## CaSiH (P-3m1, No. 164)
r2SCAN+rVV10 results
mass per unit volume: 2.17 g/cm^3
energy above the convex hull of competing phases: 154 meV atom⁻¹
E_coh: 3.54 eV/atom
electronic density of states at the Fermi level N(E_F): 0.31 per eV per atom

## strontium pyrotantalate (Cmc2_1, No. 36)
r2SCAN+rVV10 results
mass per unit volume: 7.10 g/cm^3
energy above the convex hull of competing phases: -4 meV atom⁻¹
E_coh: 7.06 eV/atom

## Cs2ZnNi3S4 (C222)
PBEsol results
mass per unit volume: 5.23 g/cm^3
electronic density of states at the Fermi level N(E_F): 0.78 per eV per atom

## Cs2Au3Zn3 (P3m1)
r2SCAN results
mass per unit volume: 7.45 g/cm^3
energy above the convex hull of competing phases: 23 meV atom⁻¹
E_coh: 2.27 eV/atom
electronic density of states at the Fermi level N(E_F): 0.32 per eV per atom

## RbBr2 (C2/m, No. 12)
r2SCAN+rVV10 results
mass per unit volume: 3.88 g/cm^3
energy above the convex hull of competing phases: 48 meV atom⁻¹
E_coh: 2.59 eV/atom

## VBeAl2 (I4/mmm, No. 139)
r2SCAN results
mass per unit volume: 3.58 g/cm^3
E_coh: 4.06 eV/atom
electronic density of states at the Fermi level N(E_F): 0.38 per eV per atom

## Cs2ZnSiTe4 (C2, No. 5)
r2SCAN+rVV10 results
mass per unit volume: 4.65 g/cm^3
energy above the convex hull of competing phases: -7 meV atom⁻¹
E_coh: 3.04 eV/atom

## potassium tin trichloride (P-31m, No. 162)
r2SCAN+rVV10 results
mass per unit volume: 2.56 g/cm^3
E_coh: 3.22 eV/atom

## Ba2CdIn (Fm-3m, No. 225)
LDA results
mass per unit volume: 6.08 g/cm^3
electronic density of states at the Fermi level N(E_F): 0.70 per eV per atom

## Sn5AsSe4 (I4/m, No. 87)
r2SCAN results
mass per unit volume: 6.18 g/cm^3
E_coh: 3.25 eV/atom
electronic density of states at the Fermi level N(E_F): 0.306 per eV per atom

## AgPb (P-6m2, No. 187)
r2SCAN results
mass per unit volume: 10.73 g/cm^3
energy above the convex hull of competing phases: 161 meV atom⁻¹
E_coh: 2.68 eV/atom
electronic density of states at the Fermi level N(E_F): 0.32 per eV per atom

## Ba2MnZnSb2F2 (P-4m2, No. 115)
r2SCAN results
mass per unit volume: 5.75 g/cm^3
energy above the convex hull of competing phases: -2 meV atom⁻¹
E_coh: 4.00 eV/atom

## LiMgVO4 (Imma, No. 74)
r2SCAN results
mass per unit volume: 3.48 g/cm^3
energy above the convex hull of competing phases: 8 meV atom⁻¹
E_coh: 5.49 eV/atom

## Hf3TiN2Cl4 (Pm, No. 6)
r2SCAN+rVV10 results
mass per unit volume: 7.44 g/cm^3
energy above the convex hull of competing phases: 49 meV atom⁻¹
E_coh: 5.89 eV/atom
electronic density of states at the Fermi level N(E_F): 0.25 per eV per atom

## pyrite-type palladium disulfide
r2SCAN results
mass per unit volume: 5.44 g/cm^3
energy above the convex hull of competing phases: 75 meV atom⁻¹
E_coh: 3.61 eV/atom
electronic density of states at the Fermi level N(E_F): 0.61 per eV per atom
experimental value: PdS2 (Pbca): density = 4.75 g/cm³

## KNaLuF5 (C2/m, No. 12)
r2SCAN+rVV10 results
mass per unit volume: 4.66 g/cm^3
energy above the convex hull of competing phases: 50 meV atom⁻¹
E_coh: 5.10 eV/atom